At the DFT (r2SCAN) level, Li2CaSiO4 (space group I-42m) shows an energy of formation of -2.9 eV per atom.

At the r²SCAN+rVV10 level, In4CdAs4S (space group #160) shows an energy of formation of -0.4 eV per atom.

According to DFT (r2SCAN), BaY3B4O12 (space group #155) has an energy of formation of -3.1 eV per atom.

At the r²SCAN+U level, NbCoBa4O8 (space group #65) shows an energy of formation of -2.8 eV per atom.

At the DFT (r2SCAN) level, TaP (tantalum phosphide) (space group #109) shows an energy of formation of -1.0 eV per atom.

At the DFT (r2SCAN) level, CrAg6SiO8 (space group #141) shows an energy of formation of -1.1 eV per atom.

According to DFT (r2SCAN), U2AsN2 (space group #164) has an energy of formation of -1.6 eV per atom.

According to DFT (r2SCAN), VHfP (space group #62) has an energy of formation of -1.2 eV per atom.

At the DFT (r2SCAN) level, CdGeAsP (space group #9) shows an energy of formation of -0.2 eV per atom.

At the DFT (r2SCAN) level, W2AgYO8 (space group #12) shows an energy of formation of -2.5 eV per atom.

According to DFT (r2SCAN), Mn4P6N12S (space group #217) has an energy of formation of -0.7 eV per atom.

According to DFT (r2SCAN), InCoLa3S7 (space group #173) has an energy of formation of -1.8 eV per atom.

At the r²SCAN+rVV10 level, spinel Cr2CuTe4 shows an energy of formation of -0.4 eV per atom.

According to r²SCAN+U, MnGeB2O6 (space group #148) has an energy of formation of -2.4 eV per atom.

At the DFT (r2SCAN) level, hexagonal Gd2O3 (space group P-3m1) shows an energy of formation of -3.7 eV per atom. Experimentally, Gd2O3 (Ia-3) has a formation enthalpy of -434 kcal/mol, or -3.76 eV/atom.

According to DFT (r2SCAN), ε-zirconium dihydride has an energy of formation of -0.6 eV per atom. In the lab, ZrH2 (I4/mmm) shows a formation enthalpy of -40.4 kcal/mol (single crystal, 298.15 K).

At the DFT (r2SCAN) level, MoCaN3 (space group #12) shows an energy of formation of -0.8 eV per atom.

According to r²SCAN+U, V4O9 (space group #12) has an energy of formation of -2.4 eV per atom.

According to DFT (r2SCAN), AlGaAg2O4 (space group #164) has an energy of formation of -1.8 eV per atom.

At the DFT (r2SCAN) level, vlasovite (ZrNa2Si4O11) (space group #15) shows an energy of formation of -3.0 eV per atom.

At the r²SCAN+rVV10 level, (H3O)Cl·2H2O (space group #9) shows an energy of formation of -1.0 eV per atom.

At the DFT (r2SCAN) level, Pd3Zn2Al (space group P-3m1) shows an energy of formation of -0.7 eV per atom.

At the r²SCAN+rVV10 level, ScBr3 (scandium bromide) (space group #148) shows an energy of formation of -2.0 eV per atom. When ScBr3 (R-3) is measured, the formation enthalpy is -1.925 eV/atom (298 K).

According to r²SCAN+rVV10, CsCuNpS3 (space group Cmcm) has an energy of formation of -1.6 eV per atom.